formula & case & theory & remark & result \\
\hline
Mo in place of one Si atom 1.5 Å below the Si-terminated IrSi(011) surface & axes b < a < c & rev-vdW-DF2 & this method missed its lab check on pure metals; a whole plane shifted sideways, so it may depend on the slab's size & substitution energy (Mo taken from solid Mo, Si returned to solid Si) 2.05 eV \\
Mg in place of one Rh atom 2.2 Å below the Rh(111) surface & - & BEEF-vdW on rescaled rev-vdW-DF2 geometries & the same calculation in rev-vdW-DF2 missed its lab check on pure metals & substitution energy (Mg taken from solid Mg, Rh returned to solid Rh) -1.03 eV; segregation energy (from the like site 4.3 Å deep, negative if this site is favored) -0.38 eV \\
Pt in place of one Al atom 2.7 Å below the Al-terminated γ-TiAl(110) surface & indices of the four-atom cell & r2SCAN+rVV10 on rescaled rev-vdW-DF2 geometries & the same calculation in rev-vdW-DF2 missed its lab check on pure metals; the slab may have a lower magnetic state & substitution energy (Pt taken from solid Pt, Al returned to solid Al) -1.28 eV; segregation energy (from the like site 5.5 Å deep, negative if this site is favored) -0.09 eV \\
F_Si in CsCl-type RuSi(110) (Ru/Si termination, site depth 2.1 Å) & - & rev-vdW-DF2 & this method missed its lab check on pure metals & substitution energy (F taken from gaseous HF minus ½ H2, Si returned to solid Si) 4.11 eV; segregation energy (from the like site 4.2 Å deep, negative if this site is favored) 0.41 eV \\